First-principles data

BaAu2Ga (Pnma); DFT-r2SCAN; interband ε2 (0.5 eV) 61; interband ε2 (0.75 eV) 50; interband ε2 (1 eV) 39; interband ε2 (1.25 eV) 28; interband ε2 (1.5 eV) 23; interband ε2 (2 eV) 16
monoclinic Rh₃As₂ (P2₁/m); DFT-r2SCAN; interband ε2 (0.5 eV) 32; interband ε2 (0.75 eV) 27; interband ε2 (1 eV) 29; interband ε2 (1.25 eV) 26; interband ε2 (1.5 eV) 24; interband ε2 (2 eV) 23
tetragonal La₂CoGaC (P4/mmm); DFT-r2SCAN; interband ε2 (0.5 eV) 78; interband ε2 (0.75 eV) 56; interband ε2 (1 eV) 37; interband ε2 (1.25 eV) 25; interband ε2 (1.5 eV) 28; interband ε2 (2 eV) 15
orthorhombic TaMoIrPt (Pmmm); DFT-r2SCAN; interband ε2 (0.5 eV) 39; interband ε2 (0.75 eV) 28; interband ε2 (1 eV) 26; interband ε2 (1.25 eV) 24; interband ε2 (1.5 eV) 29; interband ε2 (2 eV) 32